DFT results

tetragonal Na2AlBO4 (I-4) by HSE06 -> theoretical band-gap energy 6.52 eV
rhombohedral manganese palladium oxide (MnPd3O8) (R-3m), (10-11) face by r2SCAN -> γ_surf 1.27 J m⁻²
monoclinic Ca3Fe3(AsO4)4 (P21/c) by r²SCAN+U -> mass per unit volume 3.94 g cm⁻³, energy above the convex hull of competing phases 27 meV/atom
Ni2SiO4 (Fd-3m) by r²SCAN+U -> elastic shear modulus 109.9 GPa, Young's modulus 283 GPa; vs experiment: shear modulus 106 GPa (spinel, single crystal, 298 K)
rhombohedral manganese iron chromium oxide (Mn2FeCr3O8) (R-3m) by r²SCAN+U -> mass per unit volume 4.91 g cm⁻³, energy above the convex hull of competing phases 3 meV/atom
orthorhombic magnesium osmium oxide (MgOsO4) (Cmmm), (010) face by r2SCAN -> γ_surf 0.83 J m⁻²
hexagonal Er2Os3Ir intermetallic (P63/mmc) by r2SCAN -> volume per atom 17.6 A^3/atom
MgP4 (P21/c) by derived from G₀W₀@HSE06 -> G0W0 correction to the HSE06 band gap 0.32 eV